First-principles data

Task: estimate the DFT (r2SCAN) result for TiCu4 (space group I4/m).
Answer: density 8.15 g/cm^3, energy relative to competing phases 7 meV per atom, cohesive energy (E$_{coh}$) 4.14 eV atom⁻¹ and total density of states (TDOS) at E$_F$ 0.42 per eV per atom

Task: estimate the DFT (r2SCAN) result for Sc3Ga5O12 (space group Ia-3d).
Answer: density 5.26 g/cm^3, energy relative to competing phases 51 meV per atom and cohesive energy (E$_{coh}$) 5.72 eV atom⁻¹

Task: estimate the r²SCAN+rVV10 result for Cr$_5$Se$_8$ (space group C2/m).
Answer: density 5.67 g/cm^3, energy relative to competing phases 21 meV per atom, cohesive energy (E$_{coh}$) 3.89 eV atom⁻¹ and total density of states (TDOS) at E$_F$ 0.30 per eV per atom

Q: What does DFT (r2SCAN) give for NpTaO$_4$ (space group C2/c)?
A: The density is 10.01 g/cm^3, the energy relative to competing phases is 6 meV per atom and the cohesive energy (E$_{coh}$) is 7.31 eV atom⁻¹.

Q: What does r²SCAN+rVV10 give for Na$_3$In$_2$Sb$_3$ (space group Cmcm)?
A: The density is 4.61 g/cm^3, the energy relative to competing phases is 49 meV per atom, the cohesive energy (E$_{coh}$) is 2.52 eV atom⁻¹ and the total density of states (TDOS) at E$_F$ is 0.02 per eV per atom.

Task: estimate the r²SCAN+rVV10 result for NbSe5 (space group P-1).
Answer: density 5.28 g/cm^3 and cohesive energy (E$_{coh}$) 3.86 eV atom⁻¹

Q: What does r²SCAN+rVV10 give for BiScO$_4$ (space group Cmmm)?
A: The density is 6.88 g/cm^3, the energy relative to competing phases is 22 meV per atom and the cohesive energy (E$_{coh}$) is 5.20 eV atom⁻¹.

Task: estimate the r²SCAN+rVV10 result for In2BiSe (space group R-3m).
Answer: density 7.86 g/cm^3, energy relative to competing phases 101 meV per atom, cohesive energy (E$_{coh}$) 2.88 eV atom⁻¹ and total density of states (TDOS) at E$_F$ 0.37 per eV per atom

Task: estimate the DFT (r2SCAN) result for Ba$_4$Sn$_4$O$_{11}$ (space group Amm2).
Answer: density 6.88 g/cm^3, energy relative to competing phases 60 meV per atom and cohesive energy (E$_{coh}$) 5.10 eV atom⁻¹

Task: estimate the DFT (r2SCAN) result for NaLuTi$_2$O$_6$ (space group Pmn2$_1$).
Answer: density 6.01 g/cm^3, energy relative to competing phases 1 meV per atom and cohesive energy (E$_{coh}$) 6.48 eV atom⁻¹

Task: estimate the DFT (r2SCAN) result for Nb$_4$MoSe$_{10}$ (space group R3m).
Answer: density 6.02 g/cm^3, energy relative to competing phases 9 meV per atom, cohesive energy (E$_{coh}$) 4.72 eV atom⁻¹ and total density of states (TDOS) at E$_F$ 0.26 per eV per atom

Q: What does DFT (r2SCAN) give for KCu$_7$Ga$_8$O$_{16}$ (space group C2/m)?
A: The density is 5.99 g/cm^3, the energy relative to competing phases is 60 meV per atom and the cohesive energy (E$_{coh}$) is 4.52 eV atom⁻¹.

Task: estimate the DFT (r2SCAN) result for Y$_2$NiS (space group Cmcm).
Answer: density 5.34 g/cm^3, energy relative to competing phases 11 meV per atom, cohesive energy (E$_{coh}$) 5.29 eV atom⁻¹ and total density of states (TDOS) at E$_F$ 0.65 per eV per atom

Q: What does DFT (PBEsol) give for Nb15IrC8 (space group Cm)?
A: The density is 8.55 g/cm^3, the energy relative to competing phases is 98 meV per atom and the total density of states (TDOS) at E$_F$ is 0.41 per eV per atom.

Task: estimate the DFT-LDA result for LaAg (space group Pm$\bar{3}$m).
Answer: density 8.05 g/cm^3, energy relative to competing phases 18 meV per atom and total density of states (TDOS) at E$_F$ 1.02 per eV per atom

Q: What does r²SCAN+U give for BaFeF$_4$ (space group Cmc2$_1$)?
A: The density is 4.88 g/cm^3 and the energy relative to competing phases is -4 meV per atom.
When it is measured, the density is 4.74 g/cm³.

Q: What does r²SCAN+rVV10 give for In$_{24}$ReAs$_7$Se$_{24}$ (space group P1)?
A: The density is 5.60 g/cm^3, the energy relative to competing phases is 81 meV per atom and the cohesive energy (E$_{coh}$) is 3.32 eV atom⁻¹.

Q: What does DFT (r2SCAN) give for CaLaCo4Ge4 (space group P4/mmm)?
A: The density is 6.96 g/cm^3, the energy relative to competing phases is 8 meV per atom, the cohesive energy (E$_{coh}$) is 4.50 eV atom⁻¹ and the total density of states (TDOS) at E$_F$ is 0.51 per eV per atom.

Task: estimate the r²SCAN+rVV10 result for orthorhombic perovskite SmScO$_3$.
Answer: density 6.43 g/cm^3 and energy relative to competing phases -40 meV per atom

Q: What does r²SCAN+D4 give for Ge$_5$Te$_6$ (space group R$\bar{3}$m)?
A: The density is 6.17 g/cm^3, the energy relative to competing phases is 29 meV per atom and the total density of states (TDOS) at E$_F$ is 0.53 per eV per atom.

Q: What does HSEsol give for In$_{15}$RhTe$_8$S$_{16}$ (space group Cm) (no spin)?
A: The density is 4.52 g/cm^3.

Task: estimate the r²SCAN+rVV10 result for CuGaSe$_2$ (space group P$\bar{4}$m2).
Answer: density 5.62 g/cm^3, energy relative to competing phases 11 meV per atom and cohesive energy (E$_{coh}$) 3.69 eV atom⁻¹
Measurements on CuGaSe2 (I-42d) find a cohesive energy of 3.456 eV per atom (mass spectrometry). Measurements on CuGaSe2 (chalcopyrite, I-42d) find a density of 5.56 g/cm³.

Task: estimate the DFT (r2SCAN) result for V$_2$B$_3$ (space group Cmcm) (no spin).
Answer: density 5.42 g/cm^3, cohesive energy (E$_{coh}$) 6.43 eV atom⁻¹ and total density of states (TDOS) at E$_F$ 0.386 per eV per atom

Q: What does r²SCAN+U give for Fe$_2$GaO$_2$(BO$_3$) (space group Pbam)?
A: The density is 5.10 g/cm^3 and the energy relative to competing phases is -11 meV per atom.